Computed values

At the GGA-PBE level, trigonal GaTaCGe (P3m1, No. 156) shows a density of states within about 0.2 eV of the Fermi level of 0.422 states/eV per atom.
At the GGA-PBEsol level, orthorhombic RhAuCu2Zn4 (Pmmm, No. 47) shows a density of states within about 0.2 eV of the Fermi level of 0.337 states/eV per atom.
According to PW91, a nanosheet of NbWTe4 (uniaxial strain εyy = +1.5%, y in-plane and ⊥ shortest lattice vector) has a density of states within about 0.2 eV of the Fermi level of 0.666 states/eV per atom.
At the optB86b-vdW level, Pb2CoZnS4 (P4/mmm) shows a density of states within about 0.2 eV of the Fermi level of 0.575 states/eV per atom, a spin polarisation near the Fermi level of -73.01 % and a largest spin moment on one atom of 1.355 μB.
According to WC, cubic BaTaO3 (Pm-3m, No. 221) has a density of states within about 0.2 eV of the Fermi level of 0.242 states/eV per atom.
At the DFT-LDA level, Sn2SSe2Te (P3m1) (at 2 GPa) shows a density of states within about 0.2 eV of the Fermi level of 0.485 states/eV per atom.
At the GGA-PBE level, tetragonal FePd2PtNi4 (P4mm, No. 99) (uniaxial strain ∥ [001]: +2.25%, transverse dimensions constant) shows a density of states within about 0.2 eV of the Fermi level of 1.274 states/eV per atom, a spin polarisation near the Fermi level of -61.84 %, a largest spin moment on one atom of 3.053 μB, an energy relative to the unstrained cell of 4.595 meV/atom and a uniaxial stress, positive in tension of 5.184 GPa.
According to GGA-PBEsol, orthorhombic ZrTaNb2N4 (Pmm2, No. 25) (-2% biaxial strain parallel to (001)) has a density of states within about 0.2 eV of the Fermi level of 0.314 states/eV per atom, an energy relative to the unstrained cell of 18.23 meV/atom and a mean in-plane stress, positive in tension of -14.02 GPa.
At the WC level, CoFe (Cmmm) (at 8 GPa) shows a density of states within about 0.2 eV of the Fermi level of 0.959 states/eV per atom, a mean Fermi velocity of 3.546 10⁵ m/s, a spin polarisation near the Fermi level of -52.80 % and a largest spin moment on one atom of 2.446 μB. Experiment gives CoFe (Pm-3m) at ambient pressure an ordered moment of 2.9 μB (for Fe).
According to r2SCAN+rVV10, monoclinic WP2 (C2/m, No. 12) has a density of states within about 0.2 eV of the Fermi level of 0.268 states/eV per atom.
At the GFN1-xTB (tight binding) level, monoclinic TiO (C2/m, No. 12) (-3% biaxial strain parallel to (001)) (remark: doubtful: it relaxed to a cell whose proportions differ from the given one's by over 8%) shows a density of states within about 0.2 eV of the Fermi level of 1.301 states/eV per atom, an energy relative to the unstrained cell of 12.58 meV/atom and a mean in-plane stress, positive in tension of -6.363 GPa.
At the SCAN level, monoclinic ordered W0.875Mo0.125 (C2/m, No. 12) (+2.4% (001) biaxial strain, out-of-plane dimension fixed) shows a density of states within about 0.2 eV of the Fermi level of 0.457 states/eV per atom.